First-principles data

Ga2SrGe2O8 [P21/c, No. 14] by r²SCAN → r2SCAN gap without SOC 3.94 eV
ZnNa6F8 [Fm-3m, No. 225] by r²SCAN → r2SCAN gap without SOC 5.76 eV
LaAl(PO4)2 [P-3] by r²SCAN → r2SCAN gap without SOC 4.99 eV
Ca8As5I [I-4, No. 82] by r²SCAN → r2SCAN gap without SOC 1.88 eV